Simulation summary

Task: estimate the r2SCAN+rVV10 result for a ferroelectric o-phase (Pca21) Hf0.5Zr0.5O2 (111) layer between two grounded Ru (0001) contacts (6 cation planes thick, ordered alloy, hcp Ru strained to fit the film, abrupt single-domain model, polarization counted from cubic fluorite, with 1/2 O added and 1/2 H added for each outermost cation at its top interface, polarized toward the top interface, at the interface that the polarization points toward) (remark: not checked against measurements; the film became distorted at an interface; the film reconstructed here).
Answer: interfacial H–Ru contact density (H in the film, Ru in the electrode) 2.2 per nm², minimum distance between H in the film and Ru in the electrode 1.64 angstrom, mean separation of film H and electrode Ru atoms in contact across the interface 1.64 angstrom, interfacial O–Ru contact density (O in the film, Ru in the electrode) 11.0 per nm², minimum distance between O in the film and Ru in the electrode 1.96 angstrom and mean separation of film O and electrode Ru atoms in contact across the interface 2.16 angstrom

Task: estimate the r2SCAN ΔSCF result for a Ga atom (neighbours O at 1.89, 1.94, 1.97 and 2.00 Å; H at 1.59 Å; nearest metal Ga at 2.79 Å; 1.59 Å from the defect) at interstitial H (charge -1; as H on metal; nearest metals Ga at 1.6 Å, Zn at 1.8 Å, Ga at 2.9 Å, In at 3.0 Å and Ga at 3.2 Å) in non-crystalline InGaZnO4 (remark: not checked against measurements; a learned potential made the glass; usually not the lowest form at this charge; without the cell's charged background, about 0.2 eV higher per unit of positive charge).
Answer: ΔEB(Ga 2p) with respect to the pristine-film Ga average -0.11 eV